| Crystal | Space group | Case | Theory | Remark | Result |
|---|---|---|---|---|---|
| YTaGe | I4/mmm | - | hybrid DFT (HSE06) | - | N(E) within ~0.4 eV of EF 0.672 states/eV per atom |
| rhombohedral Ti4Co7Ge3Si3 | R3m | Cu_{Co} center (12-fold site), substituted fraction x = 1/14 | hybrid DFT (HSE06) | doubtful: the cells may differ in a second way, such as a distortion that only some of them made, so their differences needn't come from the stated change | energy of substitution 0.61 eV |
| Ba4FeBi3O12 | Im-3m | neutral O vacancy (next to 2 Bi), 40-atom cell, from the pure elements | DFT (r2SCAN) | doubtful | E_f 2.06 eV |
| trigonal PdNi5PtGe4 | P3m1 | In_{Ge} center (8-fold site), substituted fraction x = 1/12 | r²SCAN+SOC | - | N(E) within ~0.4 eV of EF 0.524 states/eV per atom |
| trigonal NbVC | P3m1 | P_{C} center (next to 6 V), substituted fraction x = 1/12 | SOGGA11 | - | N(E) within ~0.4 eV of EF 0.644 states/eV per atom |
| hexagonal Mn2Ge | P63/mmc | As_{Ge} center, x_As = 8.33% | DFT (PBEsol) | - | N(E) within ~0.4 eV of EF 0.964 states/eV per atom; spin polarization P close to the Fermi level -12.16 %; total spin moment per cell 47.33 μ_B; largest local magnetic moment (spin contribution) 2.117 μ_B |
| monoclinic Ti4MoWSe2Te10 | Cm | - | hybrid DFT (HSE06) | - | theoretical VBM–CBM gap 0.00 eV |
| B2 cobalt monosilicide | - | - | hybrid DFT (HSE06) | - | N(E) within ~0.4 eV of EF 0.103 states/eV per atom; spin polarization P close to the Fermi level 44.64 %; largest local magnetic moment (spin contribution) 1.078 μ_B |
| monoclinic Mg2GeSi2O8 | C2/m | - | WC | - | theoretical largest energy gap near the Fermi level 3.444 eV; theoretical E_LUMO − E_HOMO 3.444 eV |
| monoclinic HNiOCl | Cm | Au_{Ni} center, substituted fraction x = 1/9 | DFT (PBEsol) | - | energy of substitution 2.40 eV |
| tetragonal VMnIr2 | P4/mmm | neutral v_{Ir} center, 32-atom supercell | BEEF-vdW | doubtful | N(E) within ~0.4 eV of EF 0.918 states/eV per atom; spin polarization P close to the Fermi level -27.70 %; total spin moment per cell 15.97 μ_B; largest local magnetic moment (spin contribution) 2.679 μ_B |
| orthorhombic Pd8InGa2 | Immm | - | rev-vdW-DF2 | - | N(E) within ~0.4 eV of EF 0.446 states/eV per atom |
| monoclinic In2Al2BAs4P | Cm | - | PET-OMat-S+D3(BJ) (machine-learned potential) | - | G_VRH 33.75 GPa; VRH Young's modulus 87.54 GPa; maximum phonon frequency at Γ (simulation cell) 598.1 1/cm; mixing enthalpy with respect to Cm In2Al2BP5 and Cm In2Al2BAs5 23.72 meV/atom; νH 0.297; hardness (Vickers, empirical estimate) 5.097 GPa |
| rhombohedral ZnGeSn2O6 | R3 | Cu_{Zn} center, substituted fraction x = 1/4 | hybrid DFT (HSE06) | - | theoretical largest energy gap near the Fermi level 1.308 eV; theoretical E_LUMO − E_HOMO 0.000 eV; total spin moment per cell 1 μ_B; largest local magnetic moment (spin contribution) 0.076 μ_B |
| rhombohedral sodium hydrogen sulfide (11-20) surface | R3m | slab thickness = 11.1 Å | DFT (r2SCAN) | - | surface energy 0.30 J/m2 |
| Zn5STe4 | Imm2 | (100) surface, 8.4 Å film | hybrid DFT (HSE06) | - | theoretical Eg (direct) 2.802 eV |
| MnSnSb2O8 | Cmmm | neutral Sb vacancy, 24-atom cell, from the pure elements | AM05 | not the ground state; doubtful: it includes the strain energy of another functional's geometry | E_f 5.17 eV |
| In2Ga4PSb5 | P3m1 | - | DFT (PBEsol) | - | B0 49 GPa |
| tetragonal SrTaIr2Al (100) surface | I-4m2 | slab thickness = 8.4 Å | DFT (PBEsol) | - | work function φ 3.73 eV |
| monoclinic rhodium(III) bromide | C2/m | 2D slab, 1L | HISS | - | ionisation energy 7.77 eV |
| tetragonal CrMnAl2 | P4mm | - | PET-OMat-S (machine-learned potential) | without LO-TO splitting | ω_max(Γ) 416 1/cm |
| orthorhombic Cu3SbTe4 | Pmn21 | - | DFT (PBEsol) | - | B0 57 GPa |
| LaZnAl2Si | I4mm | - | BEEF-vdW | - | N(E) within ~0.4 eV of EF 0.465 states/eV per atom |
| monoclinic Hf2Se3 | Cc | S_{Se} center (site 3 of 6), substituted fraction x = 1/24 | PET-OMat-S (machine-learned potential) | - | energy of substitution -0.61 eV |
| tetragonal Ba2SrFeO6 | I4/m | - | hybrid DFT (HSE06) | - | N(E) within ~0.2 eV of EF 0.188 states/eV per atom; spin polarization P close to the Fermi level -99.53 %; largest local magnetic moment (spin contribution) 2.645 μ_B |
| tetragonal Rh6CoNiAl8 | I4/mmm | - | DFT (PBEsol) | - | volume per atom 12.7 Å³/atom |
| tetragonal Ag4Al3 | I4mm | Pb_{Al} center (site 1 of 3), substituted fraction x = 1/15 | DFT (LDA) | doubtful: it includes the strain energy of another functional's geometry | energy of substitution 0.90 eV |
| monoclinic InGa2B2As5 | Cm | neutral V_{As} center (site 1 of 5), 30-atom supercell | DFT (r2SCAN) | doubtful | largest local magnetic moment (spin contribution) 0.427 μ_B |
| Mg5Rh6Bi | - | (010) film, about 13 Å thick ({110} on the underlying cubic axes) | hybrid DFT (HSE06) | - | theoretical VBM–CBM gap 0.00 eV |
| monoclinic Pb2HgS3 (010) surface | C2/m | slab thickness = 14.8 Å | LAK | doubtful: it includes the strain energy of another functional's geometry | surface energy 0.21 J/m2 |
| monoclinic Cu2HgGeSe3Te | Cm | Sb_{Ge} center, substituted fraction x = 1/4 | HSE12s | - | N(E) within ~0.4 eV of EF 0.090 states/eV per atom |
| monoclinic Ta2Se3S3 | Pm | - | rev-vdW-DF2 | - | theoretical VBM–CBM gap 0.00 eV |